DFT results

r2SCAN+rVV10 run on amorphous SiO₂ with 4.1 F/nm², ligand transfer F* + SiCl(CH3)3 → Cl* + SiF(CH3)3, which hands Cl to a top Si atom (originally bonded to 3 O and 1 F), 1.45 nm² cell (remark: not checked against measurements; one patch of a glass that a learned potential made; the surface is metastable, as it has a lower form) finished: ΔE_ads before reaction (negative if bound) = -0.41 eV, overall reaction energy, separated reactants to separated products = 0.18 eV, energy of the adsorbed product state with respect to the separated reactants = -0.04 eV, E_des of the gaseous product = 0.22 eV
RPBE//r2SCAN+rVV10 run on hydroxylated rutile SnO₂(110) with terminal OH at 4.7 nm⁻² and bridging OH at 4.7 nm⁻², reaction O-InMe(dmp)* + H2O → O-In(OH)(dmp)* + CH4 (co-reactant's ligand exchange; following O-H* + InMe2(dmp) → O-InMe(dmp)* + CH4; the grafted In is bonded to two OH of the surface; dmp = 3-dimethylaminopropyl), 1.29 nm² cell (remark: not checked against measurements; sensitive to the slab's thickness) finished: adsorption energy of the reactant before it reacts (negative values mean binding) = -0.29 eV, reaction energy ΔE, separated reactants → separated products = -0.86 eV, pre-desorption reaction energy, from separated reactants to adsorbed products = -0.76 eV, product desorption energy = -0.10 eV
rev-vdW-DF2//r2SCAN+rVV10 run on OH/H-terminated Si(100)-(2×1), one OH and one H per dimer, with the OH groups all on one side of the row, etch step (*Si)2(*SiH)Si(OH) + HBr(g) → (*Si)2SiBr(OH) + *SiH2 (HBr breaking the Si-Si dimer bond), 1.18 nm² cell (remark: not checked against measurements; a proton is already shared or passed in the adsorbed state; the surface is metastable, as it has a lower form) finished: ΔE_ads before reaction (negative if bound) = -0.48 eV
rev-vdW-DF2//r2SCAN+rVV10 run on (2×1) Ge(100) with I on every dimer atom, one each, etch step (*Ge)2(*GeI)GeI + HF(g) → (*Ge)2(*GeI)GeF + HI(g) (HF replacing I), 1.28 nm² cell (remark: not checked against measurements) finished: ΔE_ads before reaction (negative if bound) = -0.17 eV, overall reaction energy, separated reactants to separated products = 0.49 eV, energy of the adsorbed product state with respect to the separated reactants = 0.18 eV, E_des of the gaseous product = 0.31 eV
HSE06-D3(BJ)//r2SCAN+rVV10 with a ωB97M-V cluster correction run on β-Si3N4(0001) with 6.0 NH2 and 6.0 NH per nm², reaction N-H* + Al(OMe)3 → N-Al(OMe)2* + MeOH (first ligand exchange), 1.50 nm² cell (remark: not checked against measurements) finished: ΔE_ads of the pre-reaction complex (negative when bound) = -2.10 eV, overall reaction energy ΔE (isolated reactants → isolated products) = -0.84 eV, pre-desorption reaction energy E_rxn (vs. separated reactants) = -1.28 eV, gaseous product desorption energy = 0.44 eV
rev-vdW-DF2//r2SCAN+rVV10 run on H:3C-SiC(001) (2×1 reconstruction), reaction SiH3(g) + H* → SiH4(g) (abstraction by a radical) at a surface Si atom, 1.52 nm² cell (remark: not checked against measurements) finished: adsorption energy of the reactant before it reacts (negative values mean binding) = -0.26 eV, reaction energy ΔE, separated reactants → separated products = -0.31 eV, pre-desorption reaction energy, from separated reactants to adsorbed products = -0.44 eV, product desorption energy = 0.14 eV
HSE06-D3(BJ)//r2SCAN+rVV10 run on MgCl₂ surface with (101̄4) orientation, ligand transfer Cl* + CF3COOH → CF3COO* + HCl, which hands CF3COO to a top Mg atom (originally bonded to 5 Cl), 1.56 nm² cell (remark: not checked against measurements) finished: ΔE_ads before reaction (negative if bound) = -0.98 eV, overall reaction energy, separated reactants to separated products = -0.04 eV, energy of the adsorbed product state with respect to the separated reactants = -0.36 eV, E_des of the gaseous product = 0.33 eV, reaction energy from the separated reactants to the separated products, in the surface's lowest form found = -0.01 eV
RPBE//r2SCAN+rVV10 run on hydroxylated anatase TiO₂(001) with 4.7 terminal OH/nm², reaction OH* + H2O2 → OOH* + H2O (surface group's replacement), 1.28 nm² cell (remark: not checked against measurements) finished: adsorption energy of the reactant before it reacts (negative values mean binding) = -0.32 eV, reaction energy ΔE, separated reactants → separated products = 0.16 eV, best-site reaction energy including product desorption, from separated reactants to separated products (best of the sites found) = -0.05 eV, pre-desorption reaction energy, from separated reactants to adsorbed products = 0.39 eV, product desorption energy = -0.23 eV
HSE06-D3(BJ)//r2SCAN+rVV10 run on (1̄11) surface of monoclinic HfO₂, hydroxylated with 2.3 terminal and 2.3 bridging OH per nm², reaction O-H* + AlHMe2 → O-AlMe2* + H2 (first ligand exchange), 1.31 nm² cell (remark: not checked against measurements) finished: ΔE_ads of the pre-reaction complex (negative when bound) = -2.82 eV, overall reaction energy ΔE (isolated reactants → isolated products) = -3.10 eV, pre-desorption reaction energy E_rxn (vs. separated reactants) = -3.20 eV, gaseous product desorption energy = 0.10 eV
ωB97M-V//r2SCAN+rVV10 run on Si₀.₅Ge₀.₅(100) with Si–Ge dimers carrying OH on Si and H on Ge, on alternate sides of the row, etch step (*GeH)(*Si)2Si(OH) + HBr(g) → (*GeH)(*Si)SiBr(OH) + *SiH (HBr breaking the Si-Si back bond), at a site where one Si atom starts bonded to O at 1.66, Si at 2.35, Si at 2.37, Ge at 2.47 Å, 1.22 nm² cell (remark: not checked against measurements; one random arrangement of the alloy) finished: ΔE_ads before reaction (negative if bound) = -0.38 eV, reaction energy ΔE = E(product) − E(separated reactants), most favorable site found = -0.78 eV
RPBE//r2SCAN+rVV10 run on pristine Rh(111) surface, reaction TaCl5 → TaCl4* + Cl* (dissociative adsorption), 0.99 nm² cell (remark: not checked against measurements; its electronic state is in doubt; r2SCAN+rVV10's magnetism here may be an artefact) finished: adsorption energy of the reactant before it reacts (negative values mean binding) = -0.65 eV, reaction energy from separated reactants to product = -1.01 eV, E_rxn at the most stable site found (product vs. separated reactants) = -1.11 eV
ωB97M-V//r2SCAN+rVV10 run on 6-coordinate surface site on α-AlF₃(011̄2), ligand transfer F* + BCl3 → Cl* + BFCl2, which hands Cl to a top Al atom (originally bonded to 6 F), 1.92 nm² cell (remark: not checked against measurements) finished: ΔE_ads before reaction (negative if bound) = -1.07 eV, overall reaction energy, separated reactants to separated products = -0.30 eV, energy of the adsorbed product state with respect to the separated reactants = -0.86 eV, E_des of the gaseous product = 0.56 eV
RPBE//r2SCAN+rVV10 run on GaAs(110) surface without adsorbates, reaction MeOH → OMe* + H* (dissociative adsorption), 1.35 nm² cell (remark: not checked against measurements) finished: adsorption energy of the reactant before it reacts (negative values mean binding) = -0.31 eV, reaction energy from separated reactants to product = 0.56 eV, E_rxn at the most stable site found (product vs. separated reactants) = 0.10 eV
RPBE//r2SCAN+rVV10 run on adsorbate-free amorphous Al₂O₃, ligand transfer O* + PCl3 → O-PCl2* + Cl*, which hands Cl to a top Al atom (originally bonded to 3 O), 1.11 nm² cell (remark: not checked against measurements; one patch of a glass that a learned potential made) finished: ΔE_ads before reaction (negative if bound) = -0.18 eV, reaction energy relative to the separated reactants = -1.16 eV, reaction energy ΔE = E(product) − E(separated reactants), most favorable site found = -1.42 eV
RPBE//r2SCAN+rVV10 run on (1̄11) surface of monoclinic ZrO₂, hydroxylated with 4.5 bridging OH per nm², reaction O-H* + Zr(NEt2)4 → O-Zr(NEt2)3* + HNEt2 (first ligand exchange), 1.33 nm² cell (remark: not checked against measurements; includes a rearrangement of the surface) finished: ΔE_ads of the pre-reaction complex (negative when bound) = 1.18 eV
RPBE//r2SCAN+rVV10 run on InAs(001)-β2(2×4), clean, reaction Ga(C2H5)3(g) → Ga(C2H5)2* + C2H5* (dissociative adsorption) at the two atoms of one dimer (bare As and bare As), the dimer is a top one, 2.96 nm² cell (remark: not checked against measurements) finished: adsorption energy of the reactant before it reacts (negative values mean binding) = 0.34 eV, reaction energy from separated reactants to product = -0.24 eV
RPBE//r2SCAN+rVV10 run on H-covered GaN(0001) with a 2×2 N-adatom reconstruction, reaction AlCl3(g) + H* → AlCl2* + HCl(g) (exchange with a surface group; the molecule's Cl atom bonds to the surface group's H atom, and the rest of the molecule stays on the surface) at a surface N adatom, 1.05 nm² cell (remark: not checked against measurements) finished: adsorption energy of the reactant before it reacts (negative values mean binding) = -1.97 eV, reaction energy ΔE, separated reactants → separated products = 0.73 eV
RPBE//r2SCAN+rVV10 run on hydroxylated β-Ga₂O₃(010) surface (5.8 terminal OH nm⁻², 5.8 bridging OH nm⁻²), reaction O-H* + Ga(NEt2)3 → O-Ga(NEt2)2* + HNEt2 (first ligand exchange), 1.37 nm² cell (remark: not checked against measurements) finished: adsorption energy of the reactant before it reacts (negative values mean binding) = 0.61 eV, best-site reaction energy including product desorption, from separated reactants to separated products (best of the sites found) = -0.54 eV, pre-desorption reaction energy, from separated reactants to adsorbed products = 0.81 eV
HSE06-D3(BJ)//r2SCAN+rVV10 run on clean (101̄0)-oriented AlN surface, reaction Mg(C5H5)2(g) → MgC5H5* + C5H5* (dissociative adsorption; MgC5H5 goes to the Al atom and C5H5 to the N atom) at two top atoms that face each other across a trough (bare Al and bare N), 1.23 nm² cell (remark: not checked against measurements) finished: adsorption energy of the reactant before it reacts (negative values mean binding) = -3.95 eV, E_rxn at the most stable site found (product vs. separated reactants) = -0.63 eV
ωB97M-V//r2SCAN+rVV10 run on ZnF2(110), ligand transfer F* + B(CH3)3 → CH3* + BF(CH3)2, which hands CH3 to a top Zn atom (originally bonded to 5 F), 1.65 nm² cell (remark: not checked against measurements) finished: ΔE_ads before reaction (negative if bound) = -0.79 eV, overall reaction energy, separated reactants to separated products = 0.64 eV, energy of the adsorbed product state with respect to the separated reactants = -0.17 eV, E_des of the gaseous product = 0.81 eV
r2SCAN+rVV10 run on bare Ta(110), reaction NH3 → NH2* + H* (dissociative adsorption), 1.23 nm² cell (remark: not checked against measurements) finished: adsorption energy of the reactant before it reacts (negative values mean binding) = -1.24 eV, reaction energy from separated reactants to product = -2.78 eV
HSE06-D3(BJ)//r2SCAN+rVV10 run on Ge(001) surface with a 2×1 surface unit cell and H termination, reaction SnCl2(g) + H* → SnHCl2* (insertion in a surface bond) at a surface Sn atom next to Ge, 2.56 nm² cell (remark: not checked against measurements) finished: adsorption energy of the reactant before it reacts (negative values mean binding) = -0.99 eV, reaction energy from separated reactants to product = -1.04 eV
r2SCAN+rVV10 run on clean In0.5Ga0.5P(110), reaction Ga(CH3)3(g) → Ga(CH3)2* + CH3* (dissociative adsorption; Ga(CH3)2 goes to the P atom and CH3 to the Ga atom) at two bonded surface atoms (bare Ga and bare P), 1.36 nm² cell (remark: not checked against measurements; one random arrangement of the alloy) finished: adsorption energy of the reactant before it reacts (negative values mean binding) = -1.21 eV
RPBE//r2SCAN+rVV10 run on (111)-oriented CuO with a clean surface, ligand transfer O* + Hacac → O-H* + acac*, which hands acac to a top Cu atom (originally bonded to 3 O), 1.39 nm² cell (remark: not checked against measurements; its electronic state is in doubt; r2SCAN+rVV10 distorts this crystal's cell) finished: ΔE_ads before reaction (negative if bound) = 0.60 eV, reaction energy relative to the separated reactants = 0.10 eV